Crystal; Symmetry; System; Theory; Remark; Result; measured
Pd3TeSSe4; P3m1; -; LDA; -; density of states within about 0.2 eV of the Fermi level 0.429 states/eV per atom; -
Al1 N1 Ti2; P6_3/mmc, No. 194; -1.5% biaxial strain in the (11-20) plane; r²SCAN; -; "density of states within about 0.2 eV of the Fermi level 0.439 states/eV per atom; energy relative to the unstrained cell 7.018 meV/atom; mean in-plane stress, positive in tension -5.933 GPa"; -
LaAg2Cd2; I4/mmm; on the lattice of LaAg2Sn2; GGA-PBEsol; -; density of states within about 0.2 eV of the Fermi level 0.751 states/eV per atom; -
In3 Ni4 Pd3; P2/m, No. 10; on the lattice of Ni4Cu3In3; rVV10; -; density of states within about 0.2 eV of the Fermi level 0.645 states/eV per atom; -
Al3 Co4 Nb1; P4/mmm, No. 123; -; GGA-PBEsol; -; density of states within about 0.2 eV of the Fermi level 0.427 states/eV per atom; -
ordered Hf0.2Zr0.8N; I4/mmm, No. 139; -2.4% biaxial strain in the (001) plane; AM05; -; density of states within about 0.2 eV of the Fermi level 0.304 states/eV per atom; -
YCu3P2; P-3m1; -; r2SCAN-L; -; density of states within about 0.2 eV of the Fermi level 0.066 states/eV per atom; -
LaZnAl2Ge; I4mm; -; vdW-DF-C09; -; density of states within about 0.2 eV of the Fermi level 0.485 states/eV per atom; -
B4 Mn3; Immm, No. 71; at 16 GPa; v2-sregTM; -; "density of states within about 0.2 eV of the Fermi level 0.473 states/eV per atom; spin polarisation near the Fermi level 15.48 %; largest spin moment on one atom 2.001 μB"; B4 Mn3 (Immm) at ambient pressure: ordered moment = 0.44 μB (powder, for Mn, Mn at 4(g) site, neutron diffraction)
Fe2 Ni2 Pd1 Pt1; P4/mmm, No. 123; -; r²SCAN; -; "density of states within about 0.2 eV of the Fermi level 0.941 states/eV per atom; spin polarisation near the Fermi level -66.05 %; shear modulus (Hill average) 70.02 GPa; Young's modulus (Hill average) 188.1 GPa; elastic constant C11 319.0 GPa; elastic constant C12 107.3 GPa"; -
As1 Mn1 Nb1; P-62m, No. 189; -; r²SCAN; not the ground state; "density of states within about 0.2 eV of the Fermi level 0.776 states/eV per atom; spin polarisation near the Fermi level -22.09 %; largest spin moment on one atom 3.467 μB"; -
Ag1 Ge1 Li1 N2; P-4m2, No. 115; -; LDA; -; "density of states within about 0.2 eV of the Fermi level 0.152 states/eV per atom; shear modulus (Hill average) 56.33 GPa; Young's modulus (Hill average) 146.2 GPa; elastic constant C11 215.1 GPa; elastic constant C12 87.45 GPa; elastic constant C13 77.99 GPa"; -